DFT results

Q: What does PBEsol ΔSCF on HSE06 geometries give for a Si atom (bonded to 1 O at 1.64 Å and 3 Si at 2.32 to 2.35 Å; 2.9 Å from the defect's centre; 2.4 Å into the Si from the interface) at a regular Si-Si bond with added F (charge +1; 0.6 Å into the Si from the interface) in a stack of SiO2/Si(001) (model 3) (remark: atoms' shifts narrowly missed their lab check; one small model of the interface; the passivant doesn't stay bonded at the defect; the named bond stays whole, and another breaks; the frozen core made Si's shifts 12% too large in test molecules)?
A: The core-level Si 2p binding-energy shift (relative to the mean line inside the Si without the defect) is 0.67 eV, the initial-state part of the Si 2p shift (relative to the mean line inside the Si without the defect) is 0.40 eV and the final-state (screening) part of the Si 2p shift (relative to the mean line inside the Si without the defect) is 0.27 eV.

Q: What does HSE06 ΔSCF on r2SCAN geometries give for oxygen at an interstitial site adjacent to lithium at an interstitial site in diamond cubic Si (charge +1, atom: Si with 1 O at 1.65 Å, 3 Si at 2.32 to 2.36 Å and 1 Li at 2.55 Å, 1.7 Å from the defect) (remark: such values missed their lab check; one k-point can split like atoms by about 0.3 eV; the frozen core may make Si's shifts 10 to 20% too large)?
A: The core-level Si 2p binding-energy shift (relative to the perfect crystal) is 1.11 eV.